Computed values

## reaction Ni(CH2CHCH2)2* → Ni(CH2CHCH2)(CH2CHCH)* + H* on Ni-terminated δ-Ni2Si(100) (axes b < a < c) precovered with 2.9 CH2CHCH2 per nm², 1.05 nm² cell
harmonic transition-state theory on RPBE//rev-vdW-DF2 results
remark: the layer rearranges into a higher form than its reference, and a lower one may exist; may be too fast, as any rise to the separated fragments isn't counted
log10 of the reactive sticking coefficient at 300 °C, neglecting site blocking by the layer: -26.2

## H abstraction from CH3OH* forming CH3O* and H* on Mo(321) functionalized with 1.8 acac per nm², 1.67 nm² cell, acac: acetylacetonate
harmonic transition-state theory on optB88-vdW//rev-vdW-DF2 results
remark: the same calculation in rev-vdW-DF2 missed its lab check on clean surfaces' barriers; the layer has a lower arrangement that the search missed; any barrier to entering the layer is left out
log10 of the reactive sticking coefficient at 300 °C, neglecting site blocking by the layer: 0.0

## reaction Ir(C2H4)2(Cp)* → Ir(C2H4)2* + (Cp)* on Ir(111) precovered with 1.2 (Cp) per nm², 1.61 nm² cell
harmonic transition-state theory on r2SCAN+rVV10//rev-vdW-DF2 results
remark: the same calculation in rev-vdW-DF2 missed its lab check on clean surfaces' barriers; any barrier to entering the layer is left out; DFT didn't follow the whole path; may be too fast, as any rise to the separated fragments isn't counted
log10 of the reactive sticking coefficient at 300 °C, neglecting site blocking by the layer: -3.3

## the reaction MoOCl4* → MoOCl3* + Cl* on Si-terminated tetragonal MoSi2(112) precovered with 6.5 Cl per nm², 1.24 nm² cell
harmonic transition-state theory on optB88-vdW//rev-vdW-DF2 results
remark: the same calculation in rev-vdW-DF2 missed its lab check on clean surfaces' barriers; the saddle has no imaginary mode on a rigid slab; the surface itself rearranges; the layer rearranges into a higher form than its reference, and a lower one may exist; may include a further rebuilding of the surface; any barrier to entering the layer is left out; may be too fast, as any rise to the separated fragments isn't counted
log10 of the reactive sticking coefficient at 300 °C, neglecting site blocking by the layer: -2.7

## reaction Ru(C2H5)Cp(CO)2* → Ru(cyclo[CCHCHCHCH])(C2H5)(CO)2* + H* on Ru(10-15) precovered with 4.1 C2H5 per nm², 1.69 nm² cell
harmonic transition-state theory on optB88-vdW//rev-vdW-DF2 results
remark: the same calculation in rev-vdW-DF2 missed its lab check on clean surfaces' barriers; the barrier may be far too high, as the path may not begin at the reactant's lowest pose; any barrier to entering the layer is left out; may be too fast, as any rise to the separated fragments isn't counted
log10 of the reactive sticking coefficient at 300 °C, neglecting site blocking by the layer: 0.0

## reaction Co(Me-amd)2* → Co(CH3NC(CH3)NCH2)(Me-amd)* + H* on Co/Si-terminated CoSi(100) precovered with 2.6 N(CH3)2 per nm², 1.56 nm² cell, Me-amd: N,N'-dimethylacetamidinate
harmonic transition-state theory on RPBE//rev-vdW-DF2 results
remark: may be too fast, as any rise to the separated fragments isn't counted
log10 of the reactive sticking coefficient at 300 °C, neglecting site blocking by the layer: -29.8

## reaction Ni(tmeda)Cl2* → NiCl2* + tmeda* on Ni/Si-terminated NiSi(111) precovered with 2.6 N(CH3)2 per nm², 1.54 nm² cell, tmeda: tetramethylethylenediamine
harmonic transition-state theory on r2SCAN+rVV10//rev-vdW-DF2 results
remark: the same calculation in rev-vdW-DF2 missed its lab check on clean surfaces' barriers; the path may rise further; any barrier to entering the layer is left out; only an estimate, as no saddle converged; may be too fast, as any rise to the separated fragments isn't counted; may be bound too weakly, as this method favours another spin
log10 of the reactive sticking coefficient at 300 °C, neglecting site blocking by the layer: -1.4

## reaction Cu(Me-amd)* → Cu(CH3NC(CH3)NCH2)* + H* on Al-terminated θ-CuAl2(001) precovered with 16.4 H per nm², 1.46 nm² cell, Me-amd: N,N'-dimethylacetamidinate
harmonic transition-state theory on r2SCAN+rVV10//rev-vdW-DF2 results
remark: the same calculation in rev-vdW-DF2 missed its lab check on clean surfaces' barriers; the barrier may be too high, as the path starts above the reactants' lowest state; the surface itself rearranges; the layer rearranges into a higher form than its reference, and a lower one may exist; the search may have missed a lower arrangement of the layer; may include a further rebuilding of the surface; may be too fast, as any rise to the separated fragments isn't counted
log10 of the reactive sticking coefficient at 300 °C, neglecting site blocking by the layer: 0.0

## the reaction TiCpCl3* → Ti(cyclo[CCHCHCHCH])Cl3* + H* on Al-terminated γ-TiAl(110) precovered with 17.5 Al per nm², 1.37 nm² cell
harmonic transition-state theory on RPBE//rev-vdW-DF2 results
remark: the barrier may be too low, as DFT didn't follow the whole path; the saddle is mainly another motion than the bond's breaking; may be too fast, as any rise to the separated fragments isn't counted
common logarithm of the reaction probability per molecule striking the surface from the gas at 300 °C: -16.4

## WCl5* dissociation into WCl4* and Cl* on the Si-terminated (112) surface of tetragonal WSi2 with 5.6 preadsorbed I atoms per nm², 1.24 nm² cell
harmonic transition-state theory on RPBE//rev-vdW-DF2 results
remark: the layer has a lower arrangement that the search missed; the surface itself rearranges; the layer rearranges into a higher form than its reference, and a lower one may exist; may include a further rebuilding of the surface; any barrier to entering the layer is left out; may be too fast, as any rise to the separated fragments isn't counted
log10 of the reactive sticking coefficient at 300 °C, neglecting site blocking by the layer: -17.3

## reaction Ru(chd)(CO)3* → Ru(CO)3* + chd* on Al-terminated RuAl(100) precovered with 4.3 C2H5 per nm², 1.61 nm² cell, chd: 1,3-cyclohexadiene
harmonic transition-state theory on r2SCAN+rVV10//rev-vdW-DF2 results
remark: the same calculation in rev-vdW-DF2 missed its lab check on clean surfaces' barriers; any barrier to entering the layer is left out; may be too fast, as any rise to the separated fragments isn't counted
log10 of the reactive sticking coefficient at 300 °C, neglecting site blocking by the layer: -6.6

## decomposition of Al(CH3)3* to Al(CH3)2* + CH3* on PF3-covered Al/Ir-terminated IrAl(110) at 2.9 PF3/nm², 1.02 nm² cell
harmonic transition-state theory on r2SCAN+rVV10//rev-vdW-DF2 results
remark: the same calculation in rev-vdW-DF2 missed its lab check on clean surfaces' barriers; no saddle, as the path falls straight to the products
log10 of the reactive sticking coefficient at 300 °C, neglecting site blocking by the layer: 0.0